First-principles data

At the r2SCAN molecular dynamics level, the recoil ejection of MoCl from the surface of clean Mo(110) + 4.8 Cl/nm² (whole MoCl group kicked away from the surface along its normal, ligands shared with neighbours included, 10 Mo-Mo, 1 Mo-Cl and 2 Cl-Mo surface bonds, Mo 1.82 Å below the topmost atom, 0.84 nm² slab cell at 0 K) (remark: not checked against measurements) shows an estimated kinetic energy of outward center-of-mass motion of escaped MoCl for a recoil of 11.08 eV of 0.60 eV and an estimated kinetic energy of outward center-of-mass motion of escaped MoCl for a recoil of 11.82 eV of 1.37 eV.